DFT results

gas-phase reaction Bi(NEt2)3 → Bi(NHEt)(NEt2)2 + C2H4 | ωB97M-V//PBE0-D3(BJ) (remark: not checked against measurements) | reaction enthalpy at 298 K 74.6 kJ/mol | Gibbs energy of reaction at 298 K and 1 bar 24 kJ/mol | Gibbs energy of reaction at 500 K and 1 bar -12 kJ/mol | Gibbs energy of reaction at 700 K and 1 bar -47 kJ/mol
the gas-phase reaction Ir(C2H4)2Cp → Ir(C2H4)2 + Cp | r²SCAN-D4//PBE0-D3(BJ) (remark: not checked against measurements) | reaction enthalpy at 298 K 335.7 kJ/mol
gas-phase reaction Ru(cymene)(chd) → Ru(cyclo[C(CH3)CHCHC(CHCH3)CHCH])(chd) + CH3, chd: 1,3-cyclohexadiene, cymene: p-cymene | ωB97M-V//PBE0-D3(BJ) (remark: not checked against measurements) | reaction enthalpy at 298 K 334.9 kJ/mol
gas-phase reaction ScCl3 + NH3 → ScCl2(NH2) + HCl | CCSD(T)//PBE0-D3(BJ) (remark: not checked against measurements) | reaction enthalpy at 298 K 87.0 kJ/mol
the gas-phase reaction MoOI4 → MoI4 + O | ωB97M-V//PBE0-D3(BJ) (remark: not checked against measurements; spin-contaminated) | reaction enthalpy at 298 K 440.5 kJ/mol
gas-phase reaction CH3CH2OH + Si(NH2)4 → NH3 + Si(NH2)3(OCH2CH3), second reactant: a molecular model of an amino group; surface modeled: silicon nitride | PW6B95-D3(BJ)//ωB97X-D3(BJ) (remark: not checked against measurements) | reaction enthalpy at 298 K -48.4 kJ/mol
gas-phase reaction RhCl3 + HCOOH → Rh(HCOO)Cl2 + HCl | PBE0-D3(BJ)//ωB97X-D3(BJ) (remark: the same calculation in ωB97M-V missed its lab check on transition metals' reaction enthalpies; a ground state's spin is unsure) | reaction enthalpy at 298 K -20.8 kJ/mol
the gas-phase abstraction Co(acac)2 + H → Co(CH3C(O)CHC(CH2)O)(acac) + H2, acac: acetylacetonate | ωB97M-V//ωB97X-D3(BJ) (remark: this method missed its lab check on transition metals' reaction enthalpies) | reaction enthalpy at 298 K -37.1 kJ/mol | Gibbs energy of reaction at 100 °C and 1 bar -44.8 kJ/mol | Gibbs energy of reaction at 200 °C and 1 bar -47.3 kJ/mol | Gibbs energy of reaction at 300 °C and 1 bar -50.0 kJ/mol | Gibbs energy of reaction at 400 °C and 1 bar -52.8 kJ/mol